1. amorphous mixed oxide of indium, gallium and zinc in the atomic proportions 1:3:6, O atom (neighbours Ga at 1.90 Å (which has 4 O), Zn at 2.02 Å (4 O), In at 2.10 Å (5 O), Zn at 2.41 Å (5 O); 2.47 Å from the defect) at an O vacancy (charge 0; the missing O was bonded to 1 In, 1 Ga and 2 Zn; nearest metals Zn at 1.6 Å, Zn at 1.7 Å, In at 2.2 Å, Ga at 2.4 Å and Zn at 2.8 Å): r²SCAN with half a core hole (remark: such values missed their lab check; a learned potential made the glass) O K-edge absorption onset shift relative to the same atom without the defect -0.32 eV, shift of the intensity-weighted mean energy of the O K-edge absorption vs. the same atom with the defect absent -0.28 eV
2. amorphous In-Ga-Zn oxide (In:Ga:Zn = 2:3:1), O atom (of those within 4 Å) whose 1s level changes most at an O vacancy (charge +2): LAK with a full core hole on r²SCAN geometries (remark: such values missed their lab check; a learned potential made the glass; some sites include a lasting rearrangement of the glass) O K-edge absorption onset shift relative to the same atom without the defect, maximum over 36 sites 0.95 eV, O K-edge onset shift std. dev. (1σ, 36 sites) 0.50 eV, O K-edge onset shift relative to the same atom without the defect, averaged over the 8 sites bonded to 2 In and 1 Ga -0.28 eV, averaged shift in the absorption threshold energy of the O K edge relative to the same atom without the defect, 5 sites bonded to 2 In, 1 Ga and 1 Zn 0.13 eV, O K-edge onset shift relative to the same atom without the defect, averaged over the 7 sites bonded to 1 In and 2 Ga 0.15 eV, averaged shift in the absorption threshold energy of the O K edge relative to the same atom without the defect, 4 sites bonded to 1 In, 2 Ga and 1 Zn 0.02 eV
3. amorphous Ga-Zn-O with Ga:Zn = 1:5, O atom (neighbours Zn at 1.82 Å (which has 3 O), Zn at 2.00 Å (4 O), Zn at 2.06 Å (4 O), Zn at 2.16 Å (4 O); 2.46 Å from the defect) at an O vacancy (charge +2; the missing O was bonded to 4 Zn; nearest metals Zn at 2.1 Å, Zn at 2.3 Å, Zn at 2.3 Å, Zn at 2.4 Å and Zn at 2.9 Å): r²SCAN with half a core hole (remark: such values missed their lab check; a learned potential made the glass) O K-edge absorption onset shift relative to the same atom without the defect -0.57 eV, shift of the intensity-weighted mean energy of the O K-edge absorption vs. the same atom with the defect absent -0.15 eV